compound & symmetry & case & functional & result \\
\hline
CdRb$_4$I$_6$ & Im-3m & - & hybrid DFT (HSE06) & calculated minimum direct energy gap 3.78 eV \\
PtSnBr6 & R-3 & - & rev-vdW-DF2 & formation energy from the elements -0.44 eV/atom \\
Fe$_2$LiAsO$_6$ & Pmn2$_1$ & transition: Néel & r2SCAN+U fit to orders, mean field & mean-field Néel temperature T_N from energy mapping 470 K \\
ordered K$_{0.5}$Na$_{0.5}$NiO$_2$ & P-1 & - & r2SCAN+U & calculated density 4.63 g/cm³ \\
Cs3(NO2)2(N3) & Imm2 & - & hybrid DFT (HSE06) & formation energy from the elements -0.62 eV/atom \\
HfTi2B6 & P6/mmm & - & DFT (r2SCAN) & magnetic moment 0.00 μB per atom \\
TaNSe & P2$_1$3 & - & DFT (r2SCAN) & formation energy from the elements -0.95 eV/atom \\
CrNiF$_6$ & P-31c & - & r2SCAN+U & formation energy from the elements -2.51 eV/atom \\